DFT results

## CaHfO3 [R-3], (11-20) surface, 11.0 Å film
AM05 results
electron affinity: 1.65 eV

## ordered Hf0.75Zr0.25S0.5Se1.5, two-dimensional crystal
HSEsol results
electron affinity: 4.96 eV

## La2LiO6Ta [No. 148], (11-20) slab, 11.3 Å thick layer
r2SCAN results
remark: doubtful: the cells may differ in a second way, such as a distortion that only some of them made, so their differences needn't come from the stated change
electron affinity: 2.46 eV

## InSbTe3 [Pnma], sheet, 3 layers
rVV10 results
electron affinity: 4.69 eV

## CaH2PbO2Br2 [Cm], (010) surface, 7.8 Å film
HSEsol results
electron affinity: 2.24 eV

## ordered Cd0.6Zn0.4Se0.2Te0.8 [No. 44], (010) slab, 4.4 Å thick layer
r2SCAN results
electron affinity: 3.56 eV

## Sb2SeTe2, two-dimensional crystal
LAK results
electron affinity: 4.36 eV

## PtS8Sn3 [No. 10], two-dimensional crystal, 1-layer
HSE06+D3 results
electron affinity: 4.47 eV

## Ge3SiSn2 [No. 119], (100) slab, 8.4 Å film with H-terminated surfaces
HSE06 results
remark: doubtful: this k-mesh is coarse for a metal
electron affinity: 3.44 eV

## Ga4In2SeTe5, neutral point defect Se_Te (site 5 of 5) in a sheet, 36 atoms per supercell
r2SCAN results
remark: doubtful
electron affinity: 3.54 eV

## ScBr3, Se substituting for Br in a sheet, 4.17% Se
LDA results
electron affinity: 6.43 eV

## CdSn2S3 [Imm2], sheet, 1 layer
mBEEF results
electron affinity: 3.44 eV

## AgS8V4 [No. 119], (001) slab, 4.8 Å thick layer
HSE06 results
remark: doubtful
electron affinity: 5.29 eV

## ordered HgS0.5Te0.5 [No. 122], (110) slab, 6.6 Å thick layer
HSE06 results
electron affinity: 4.13 eV

## Li3Ni2O6Sb [No. 12], (010) slab, 13.4 Å thick layer
LDA+U results
electron affinity: 3.40 eV

## S2Sn [No. 122], (110) slab, 8.1 Å thick layer
HSE06 results
electron affinity: 4.54 eV
measured: S2Sn (P-3m1): electron affinity = 4.16 eV (single crystal, 300 K, slight surface contamination, possible band bending, XPS and IPES)

## Cs3IrF6 [C2/m], (010) surface, 6.4 Å film
PBEsol results
electron affinity: 1.33 eV

## GeSi5 [No. 13], (010) slab, 10.9 Å film with H-terminated surfaces
optB88-vdW results
remark: doubtful: the cell's symmetry or starting geometry may have kept it from a lower structure
electron affinity: 3.68 eV

## ordered ZnS0.2Se0.4Te0.4 [No. 119], (100) slab, 4.1 Å thick layer
HISS+SOC results
electron affinity: 2.94 eV

## ordered In0.2Ga0.8As0.2Sb0.8 [No. 8], (010) slab, 4.3 Å thick layer
r2SCAN results
electron affinity: 3.78 eV

## Al2BiSb, (110) slab, thickness t ≈ 9 Å
HISS results
electron affinity: 3.90 eV

## Cl2CoO8 [No. 148], two-dimensional crystal, N = 2 layers
HSE06 results
electron affinity: 4.40 eV

## ordered Sr0.8Ca0.2O [No. 87], (001) slab, 5.1 Å thick layer
r2SCAN results
electron affinity: 0.93 eV

## C3Mg2 [No. 58], (001) slab, 9.3 Å thick layer
PBEsol results
electron affinity: 2.67 eV